monoclinic TaWMo2 in No. 10, -1% (001) biaxial strain by revPBE => average DOS within approximately ±0.2 eV of the Fermi level 0.419 states/eV per atom, mean Fermi speed 7.299 10⁵ m/s, strain energy 4.408 meV atom⁻¹, direction-averaged in-plane stress σ_ip (positive for tension) -4.386 GPa
VMoN2 in P-6m2, on the lattice of NbMoN2 by DFT-PBE => average DOS within approximately ±0.2 eV of the Fermi level 0.476 states/eV per atom, mean Fermi speed 3.205 10⁵ m/s
tetragonal TaVSe5 in No. 107, under 6 GPa pressure by DFT (LDA) => average DOS within approximately ±0.2 eV of the Fermi level 0.611 states/eV per atom
hexagonal InVP2I2 in No. 187, +1% (0001) biaxial strain by PBE+D3(BJ) => average DOS within approximately ±0.2 eV of the Fermi level 0.467 states/eV per atom, strain energy 1.901 meV atom⁻¹, direction-averaged in-plane stress σ_ip (positive for tension) 1.245 GPa